DFT results

We ran the study of a defect (r2SCAN, against HSE06's band edges, with one trapped carrier's self-interaction removed) on Mg-site Li in Mg8Os3SiH18 (Cmmm) and found that its defect formation energy E_f (E_F at midgap, most favorable chemical potentials) is 0.40 eV.

When CaLu2O4 (Pnma) is calculated with HSE06, the computed energy gap is 5.32 eV.

We ran r2SCAN on LaNiSn2 (Cmcm) and found that its theoretical density is 7.67 g/cm^3, its energy above the convex hull of competing phases is -25 meV atom⁻¹, its E_coh is 4.47 eV atom⁻¹ and its density of states at the Fermi level is 0.47 per eV per atom.

When the HKMG stack (NbN metal, 1.8 nm HfO2 high-k, 1 nm SiO2 IL) with 1 Sr at the cap plane, 3 N at the O plane and 2 atom(s) missing from the second plane is calculated with r2SCAN, the threshold gate voltage is 0.383 V, the common logarithm of the gate leakage current per unit area is -6.13 A/cm² and the effective work function of the gate electrode (Φ_m,eff) is 4.60 eV.

We ran r2SCAN+rVV10 on Sc2Pt2Hg (P4mm) and found that its atomic volume is 18.3 Å3/atom.

We ran r2SCAN+rVV10 on the (11-1) surface of CsCu(OH)2 (P21/c) and found that its E_surf is 0.24 J/m^2.

When CsLaBe4N4 (P4/nbm) is calculated with r2SCAN+rVV10, the formation energy from the elements is -1.20 eV atom⁻¹.

We ran r2SCAN, against HSE06's band edges on Zr-site Sc in Zr2ON2 (C2/m) and found that its deepest defect level measured from the nearest band edge is 0.26 eV and its acceptor transition level relative to the valence band maximum is 0.26 eV.

We ran r2SCAN on Ca4P6N12Se (I-43m) and found that its theoretical density is 2.99 g/cm^3 and its E_coh is 5.01 eV atom⁻¹.

When cubic cesium lithium molybdate is calculated with r2SCAN, the atomic volume is 22.3 Å3/atom.

We ran HSE (33% exact exchange) defect energies in mass action on Be-doped (10^19.25 cm⁻³) GaP alloyed with 35% GaAs and grown at 1000 °C with an anion share of 0.45 and found that its log10 p (cm^-3) is 19.25, its log10 of the compensating charge density in cm⁻³ is 16.6 and its supersaturation expressed as a chemical potential difference is -0.246 eV.

When a (012)-oriented surface of GeI2 (germanium diiodide) (Pmmn) is calculated with r2SCAN+D4 (remark: perhaps lowered by a distortion), the E_surf is 0.10 J/m^2.